Simulation summary

- monoclinic HfO2(001) film on an amorphous SiO2 substrate, Hf atom (bonded to 6 O at 1.95 to 2.33 Å; 2.2 Å from the defect's centre; 1.1 Å into the monoclinic HfO2 from the interface) at an O vacancy (charge +1; spin moment 1 μB; 0.8 Å into the monoclinic HfO2 from the interface) in a stack: PBEsol ΔSCF on HSE06 geometries (remark: atoms' shifts narrowly missed their lab check; one small model of the interface; includes a move of the unpaired electrons, which photoemission may not show; the frozen core made Hf's shifts 21% too large in test molecules) final-state contribution to the Hf 4f core-level shift relative to the average line inside defect-free monoclinic HfO2 -0.21 eV